Simulation summary

Ge3Sb2Se3 (space group Pm-3m) was studied in r²SCAN+D4, where its atomic volume equals 23.5 Å^3/atom. TlNdVN3 (space group P4/nmm) (no spin) was studied in r2SCAN, where its enthalpy of formation equals -0.93 eV atom⁻¹. Within r²SCAN+rVV10, Cu4O4TeS (space group P4/mmm) is found to have a calculated bandgap of 0.00 eV. Within r²SCAN+DMFT at 600 K with a fixed double counting, paramagnetic, Ti17MnO3 (space group R3m) (double counting: fixed, bands: r2scan, kelvin: 600) is found to have an energy gap from paramagnetic DMFT of 0.0 eV and an instantaneous on-site magnetic moment m_inst (DMFT) of 3.26 Bohr magnetons. Within r²SCAN+rVV10, TaScO3S (space group P-1) is found to have an atomic volume of 13.5 Å^3/atom. Within r2SCAN, Nb2SnO7 (space group C2/c) is found to have a magnetic moment per atom of 0.00 μ_B/atom. Within r2SCAN, V2YNaO6 (space group Pmc2_1) (remark: the magnetic order is undecided) is found to have a magnetic moment per atom of 0.00 μ_B/atom. In2BiYO6 (space group Ibca) was studied in r²SCAN+rVV10, where its enthalpy of formation equals -2.20 eV atom⁻¹. CaCuCoF7 (space group C2/c) was studied in HSE06, where its calculated bandgap equals 3.00 eV. Within r2SCAN, MnSr2OS3 (space group P2_1) is found to have a calculated bandgap of 2.32 eV. vanadium dioxide (space group Pmma) was studied in r²SCAN+U, where its shear modulus μ equals 112 GPa and its Young's modulus of elasticity equals 291 GPa. Ti2Mn3Co (space group R-3m) was studied in r2SCAN, where its crystal density equals 6.25 g/cm3, its cohesive energy (E_coh) equals 4.15 eV atom⁻¹ and its total DOS at the Fermi energy equals 0.718 per eV per atom. MnTiSc3P5 (space group P4/nmm) was studied in r²SCAN+rVV10, where its atomic volume equals 19.2 Å^3/atom. Within r²SCAN+U+rVV10, nickel sesquioxide (space group R-3c) is found to have a crystal density of 6.08 g/cm3 and a total DOS at the Fermi energy of 0.301 per eV per atom. In the lab, Ni2O3 (phase not stated) shows a density of 4.83 g/cm³. RuNb2MgSe6 (space group Pm) was studied in r²SCAN+rVV10, where its enthalpy of formation equals -0.94 eV atom⁻¹. Within r2SCAN, SnAgSc (space group F-43m) is found to have a structural energy difference, ZrBeSi prototype minus this structure of 46 meV atom⁻¹. Within r²SCAN+DMFT at 600 K with a fixed double counting, Co8Ti (space group I4/mmm) (double counting: fixed, bands: r2scan, kelvin: 600) is found to have a proportion of states on the magnetic ions at the poorer edge of the DMFT band gap, defined as 0 if the gap is absent or set by a broad band of 0.00 %. Within r²SCAN+rVV10, the (0001) Be3Sc2C3 surface (space group P6_3/mmc) is found to have an E_vac − E_VBM of 3.43 eV. Within r²SCANh, HfMgLu2O6 (space group P2_1/c) is found to have an atomic volume of 11.7 Å^3/atom. Within r²SCAN+rVV10, SnGeSiS6 (space group P1) is found to have a calculated minimum direct band gap of 1.69 eV. Within r²SCANh, Cu3BaO4 (space group P2/m) is found to have a max. atomic moment of 0.66 Bohr magnetons, a volume magnetization μ0M of 0.00 T and a FM stabilisation energy against the most favourable competing order of -13 meV per magnetic atom. Within r2SCAN, AlGaCo (space group Cmcm) is found to have an enthalpy of formation of -0.30 eV atom⁻¹. SrCaWO5 (space group P212121) was studied in r2SCAN, where its crystal density equals 6.17 g/cm3 and its cohesive energy (E_coh) equals 6.21 eV atom⁻¹. Within r2SCAN, TaMgO3 (space group Pnma) is found to have an atomic volume of 11.0 Å^3/atom. the (100) InHg2LiS4 surface (space group I-4) was studied in r²SCAN+rVV10, where its E_surf equals 0.72 J/m². the (201) AlZnAu4Sc2 surface (space group P4/mmm) was studied in r2SCAN (remark: perhaps lowered by a distortion), where its E_surf equals 1.22 J/m². Pt4Ge (space group I4/mmm) was studied in PBEsol, where its magnetic moment per atom equals 0.00 μ_B/atom. Within r2SCAN, YFeRu (space group Imma) is found to have an atomic volume of 17.3 Å^3/atom. VCrF7 (space group P-1) was studied in r²SCAN+U+rVV10, where its max. atomic moment equals 2.41 Bohr magnetons, its volume magnetization μ0M equals 0.00 T and its FM stabilisation energy against the most favourable competing order equals -1 meV per magnetic atom. Bi4GaZn3Y (space group P2_1/c) was studied in r²SCAN+rVV10, where its enthalpy of formation equals -0.22 eV atom⁻¹. TiV2O4 (space group Pnma) was studied in r²SCAN+U, where its max. atomic moment equals 2.17 Bohr magnetons, its volume magnetization μ0M equals 0.00 T and its FM stabilisation energy against the most favourable competing order equals -64 meV per magnetic atom. Within HSE06+D3, HfSbSiSe6 (space group P-1) is found to have a calculated bandgap of 1.39 eV.